formula; symmetry; method; bulk modulus [GPa]
Mn3SO6; R3; PET-OMat-S (machine-learned potential); 131